Computed values

[r²SCAN+D3(BJ)] orthorhombic copper germanate (#51) (remark: not the ground state): distance from O to its farthest first-shell neighbor = 1.933 angstrom
[r²SCAN-L] Sc4PAsBi2 (#10): DOS within ~0.2 eV of E_F = 0.237 states/eV per atom
[r²SCAN] Mg2LaZn2 (#139), -2% biaxial strain parallel to (110): calculated E_gap = 0.00 eV
[rVV10] WPtS3Te (P3m1): arithmetic mean of the Voigt and Reuss shear moduli = 25.24 GPa, Hill Young's modulus E_H = 64.01 GPa, stiffness matrix element C11 = 130.2 GPa, stiffness matrix element C12 = 30.32 GPa, stiffness matrix element C13 = 23.98 GPa, stiffness matrix element C33 = 47.29 GPa
[GGA-PBEsol] W3Ta (#123): stiffness matrix element C13 = 197.2 GPa, stiffness matrix element C33 = 495.7 GPa, stiffness matrix element C44 = 123.0 GPa, polycrystalline Poisson's ratio ν (Hill average) = 0.306, speed of sound (longitudinal, polycrystalline) = 5.007 km s⁻¹, transverse sound velocity v_t of the polycrystalline aggregate = 2.648 km s⁻¹
[PET-MAD-S 1.6 (machine-learned potential)] Ca8SeSTe6 (#25): Debye characteristic temperature from elastic data = 175.1 K
[GGA-PBEsol] Cd3HgTe4 (R3m), at 2 GPa: mean atomic volume = 32.8 Å³ per atom
[GGA-PBEsol] Ge2SiC (Pmm2): DOS within ~0.2 eV of E_F = 0.221 states/eV per atom, average Fermi velocity = 9.263 10⁵ m/s, direction-averaged ω_p = 5.851 eV, (ρλ)_avg over directions = 14.47 10⁻¹⁶ Ω m²
[r²SCAN] YRhF6 (R-3): K_0 = 17 GPa
[SevenNet-0+D3(BJ) (machine-learned potential)] Li2H4O2BrI (Pmm2), -1% uniaxial strain along [001]: E(ε) − E(0) = 0.134 meV/atom, uniaxial stress (tension positive) = -0.316 GPa
[r²SCAN-L] Li2AgSn (#225): formation energy from the elements = -0.28 eV per atom
[HSE] omega-phase niobium (remark: without LO-TO splitting): top zone-centre optical mode = 204 cm⁻¹
[PET-MAD-S 1.6 (machine-learned potential)] Sc3HfZr2Ni6 (#12), +2% biaxial strain parallel to (001): mean atomic volume = 16.1 Å³ per atom
[GGA-PBEsol] HfRuCoP2 (I-4m2): lowest optical phonon frequency at Γ (imaginary shown as negative) = 95.03 cm⁻¹, basal-plane resistivity due to electron-phonon scattering at room temperature = 46.18 micro-ohm cm, c-axis ρ_e-ph at room temperature = 19.54 micro-ohm cm, electron-phonon coupling constant λ = 0.572, electronic mean free path at room temperature = 4.162 nm
[r²SCAN] Cu2Si (#189): mean atomic volume = 12.0 Å³ per atom
[r²SCAN] Fr2MoOI5 (#107), -4.5% axial strain in the [110] direction (remark: not the ground state): total magnetic moment per atom = 0.11 μ_B/atom
[r²SCAN+rVV10] PdNi2InSb (#156), at 2.5 gigapascals: mean atomic volume = 15.9 Å³ per atom
[r²SCAN+rVV10] Cu2MnSiS3Te (#8) (remark: not the ground state; doubtful): m_h* (harmonic average over directions) = 0.427 m_0
[HSE] ScAl5N6 (P3m1), +3% biaxial strain in the (0001) plane: calculated smallest valence-to-conduction band gap at the same k-point = 4.389 eV
[GGA-PBEsol] Hf3TiCN3 (P3m1): DOS within ~0.2 eV of E_F = 0.271 states/eV per atom, arithmetic mean of the Voigt and Reuss shear moduli = 154.9 GPa, Hill Young's modulus E_H = 389.0 GPa, stiffness matrix element C11 = 517.1 GPa, stiffness matrix element C12 = 158.9 GPa, stiffness matrix element C13 = 109.8 GPa
[r²SCAN] Cs2LiTlCl6 (#225), +1.5% biaxial strain parallel to (001): E(ε) − E(0) = 1.306 meV/atom, mean in-plane stress (negative in compression) = 0.466 GPa
[GGA-PBEsol] Ga7P6As (R3m): m_h* (harmonic average over directions) = 0.226 m_0, arithmetic mean of the Voigt and Reuss shear moduli = 51.54 GPa, Hill Young's modulus E_H = 128.0 GPa, stiffness matrix element C11 = 160.0 GPa, stiffness matrix element C12 = 48.58 GPa
[r²SCAN+rVV10] La2YF3At6 (Cm): formation energy from the elements = -2.67 eV per atom
[r²SCAN] SrSi4O9 (P-6c2): mean atomic volume = 11.9 Å³ per atom